## Ba2SnB6O12 [R-3], (0001) surface
DD-RSH-CAM, as a correction to r²SCAN results
depth of the DD-RSH-CAM conduction band minimum below the vacuum level: 0.00 eV